First-principles data

ωB97M-V/SMD//B3LYP-D4 gives the scission of the B–O bond in the borosilicate glass model cluster B(OH)<sub>2</sub>-OSi(OH)<sub>3</sub> by aqueous HF<sub>2</sub>⁻ (4 further explicit waters, etchant at 1 mol/L, associative path) (remark: this method missed its lab check) an overall free-energy barrier ΔG‡ (25 °C, largest climb from the reactants or any earlier minimum) of 37.4 kJ mol⁻¹, a lg(k/s⁻¹) per bond from Eyring theory at 25 °C and c(etchant) = 1 mol/L of 6.2 and a log_10 of the per-bond second-order Eyring rate constant (M⁻¹ s⁻¹) at 25 °C in the dilute limit of 6.2.

HSE06 on r²SCAN geometries gives an O atom (bonded to 3 In and 1 Ga; 3.17 Å from the defect) at interstitial H (charge -1; as a hydroxyl; nearest metals In at 2.5 Å, In at 2.6 Å, Ga at 2.6 Å, In at 2.6 Å and In at 2.8 Å) in amorphous In-Ga-Zn oxide (In:Ga:Zn = 3:2:1) (remark: such values missed their lab check; a learned potential made the glass; it may ionize in a larger cell; metals trap two of the electrons, and in HSE06 such forms are almost never as stable as charge +1; the sign means little, as η is near 1) a nuclear quadrupole coupling constant C_Q of ¹⁷O of 2.27 MHz.

rev-vdW-DF2 gives AlF<sub>2</sub>* → AlF* + F* on the Al-terminated Ni<sub>2</sub>Al<sub>3</sub>(10-11) surface an Al–F distance in the transition state, breaking bond of 3.16 angstrom, a magnitude of the imaginary frequency at the transition state in the rigid-slab approximation of 64 cm⁻¹ and a ZPE correction to the forward barrier of -0.01 eV.

r²SCAN with a full core hole predicts that an O atom (neighbours Ga at 1.81 Å (which has 4 O), Zn at 2.03 Å (4 O), In at 2.07 Å (5 O)) in amorphous indium gallium zinc oxide with an atomic ratio of In:Ga:Zn = 2:1:3 (defect-free, quenched sample 7, 1 eV broadening, energy scale calibrated to ZnO's measured peak) (remark: not checked against measurements; a learned potential made the glass) has a σ<sub>peak</sub> (O K-edge absorption, 1st of 3 peaks) of 0.66 Mb, a peak absorption cross section at the oxygen K edge (2nd peak out of 3) of 1.02 Mb and an O K-edge XANES intensity at the top of peak 3 of 3 (as a cross section) of 0.74 Mb.

r²SCAN+rVV10 predicts that the reaction Nb-O + H2S → Nb-SH + H-O of one molecule with one Nb-O bond in a-Nb<sub>2</sub>O<sub>5</sub> (at one 3.39 Å bond picked for a low transition state, with the attacked Nb bonded to 5 O, and the leaving O to 2 Nb at angles of 113° and 134° to the bond) (remark: this method missed its lab check on reaction energies; a learned potential made the glass; other bonds change too; the search is unsure in glasses with a metal; the attacked bond doesn't fully break; counted from a lower form of the glass) has a reaction energy relative to the gas-phase molecule and the pristine glass (negative = exothermic) of -0.62 eV.

r²SCAN + T-matrix and Boltzmann transport gives Si-site Cu in beta-CSi (charge -1, 2 unpaired electrons, no free-carrier scattering, 1e20 defects/cm³) (remark: this method missed its lab check on dopants that give free carriers; the defect's scattering is probably a little low; leaves out scattering by the defect's spin or reorientation; rough, as its electronic state depends on the k-points; sensitive to a small gap between the defect's levels) an avg. phonon-defect scattering rate (ΔIFC only, f = 2 THz) of 10 ns⁻¹, an avg. phonon-defect scattering rate (ΔIFC only, f = 3 THz) of 140 ns⁻¹, an avg. phonon-defect scattering rate (ΔIFC only, f = 4 THz) of 680 ns⁻¹, an avg. phonon-defect scattering rate (ΔIFC only, f = 6 THz) of 170 ns⁻¹, an avg. phonon-defect scattering rate (ΔIFC only, f = 8 THz) of 170 ns⁻¹ and an avg. phonon-defect scattering rate (ΔIFC only, f = 12 THz) of 100 ns⁻¹.

r²SCAN predicts that a Zn atom (bonded to 4 O; 2.65 Å from the defect) at an O vacancy (charge 0; the missing O was bonded to 1 Ga and 3 Zn; nearest metals Zn at 1.5 Å, Ga at 1.6 Å, Zn at 2.0 Å, Zn at 2.7 Å and Zn at 3.5 Å) in amorphous In-Ga-Zn oxide (In:Ga:Zn = 1:3:6) (remark: not checked against measurements; a learned potential made the glass; with the core hole its sign may differ) has an initial-state ΔBE(Zn 1s) vs. the Zn mean in the defect-free film of 0.54 eV and a Zn 1s binding energy shift without final-state effects, relative to the same atom in the absence of the defect of 0.29 eV.

PBEsol ΔSCF on r²SCAN+rVV10 geometries predicts that an O atom (in C6MoO5; bonded to C; one of 4 alike) of reacted Mo(CO)6 (split into C6MoO5 (on Si and Ti) and O (on Si and Ti)) on clean C54-TiSi<sub>2</sub>(001) (coverage 0.64 per nm²) (remark: not checked against measurements; the thin slab distorts; the surface is metastable, as it has a lower form; other products may be lower) has a core-level shift (CLS) of O 1s, after addition of the surface's pre-adsorption work function, with respect to O bound to C in the free hexacarbonylmolybdenum(0) molecule of -3.40 eV.

transition-state theory with Eckart tunneling on PBE0-D3(BJ)//ωB97X-D3(BJ) predicts that the gas-phase abstraction Rh(C2H4)2(acac) + Cl → Rh(CH3C(O)CHC(CH2)O)(C2H4)2 + HCl (acac: acetylacetonate) (remark: not checked against measurements; a lower saddle may exist; the pair may be trapped as a complex) has a log10 of the high-pressure-limit rate constant (cm³ molecule⁻¹ s⁻¹) at 100 °C of -9.4, a log10 of the high-pressure-limit rate constant (cm³ molecule⁻¹ s⁻¹) at 200 °C of -9.4, a log10 of the high-pressure-limit rate constant (cm³ molecule⁻¹ s⁻¹) at 300 °C of -9.4 and a log10 of the high-pressure-limit rate constant (cm³ molecule⁻¹ s⁻¹) at 400 °C of -9.4.

r²SCAN predicts that a Zn atom (with a share of the trapped electrons; neighbours O at 1.95, 2.23 and 2.27 Å; nearest metal Ga at 2.40 Å; 1.78 Å from the defect) at an O vacancy with one H 2.7 Å away (charge -1; as H on metal; the missing O was bonded to 1 Ga and 2 Zn; the metals nearest to the vacant site are Ga at 1.4 Å, Zn at 1.8 Å, Ga at 2.9 Å, Zn at 3.4 Å and Ga at 3.7 Å) in reduced-density amorphous InGaZnO<sub>4</sub> (ρ = 5.53 g cm⁻³) (remark: not checked against measurements; a learned potential made the glass; metals trap two of the electrons, and in HSE06 such forms are almost never as stable as charge +1; without the cell's charged background, about 0.2 eV higher per unit of positive charge; with the core hole its sign may differ) has an initial-state ΔBE(Zn 1s) vs. the Zn mean in the defect-free film of 0.68 eV and a Zn 1s binding energy shift without final-state effects, relative to the same atom in the absence of the defect of 0.41 eV.

rev-vdW-DF2 predicts that H transfer to the surface (SiH<sub>3</sub>N(CH<sub>3</sub>)<sub>2</sub>* → SiH<sub>2</sub>N(CH<sub>3</sub>)<sub>2</sub>* + H*) on the Si-terminated Mo<sub>3</sub>Si(110) slab with a preadsorbed Br layer of 7.4 atoms nm⁻² (1.35 nm² cell) (remark: this method missed its lab check on clean surfaces' barriers; getting through the layer probably has a higher barrier; it binds differently on the clean surface) has an E<sub>TS</sub>(covered) − E<sub>TS</sub>(clean), both relative to the gas phase of 2.57 eV.

HISS predicts that O-deficient site (V_O) with 2 H added, close to the a-Al<sub>2</sub>O<sub>3</sub>/a-SiO<sub>2</sub> interface (0.5 Å into the amorphous SiO2 from interface 1) (remark: one site in one model; includes a wider rearrangement of the stack; not checked against measurements) has an E<sub>b</sub> relative to 2 free H atoms (positive if bound), E<sub>F</sub> at midgap of a-Al<sub>2</sub>O<sub>3</sub> of 5.41 eV.